With HSE, we obtain for CaHg2Zn2Te5 (R3m) a computed E_gap of 1.0 eV.
With vdW-DF2, we obtain for orthorhombic Cs3Na3H4F2 (Amm2) (remark: doubtful: the cell and its end members may not have kept one structure) an alloy formation enthalpy from the I4/mmm parent compounds Cs3H2F and Na3H2F of 142.5 meV atom⁻¹.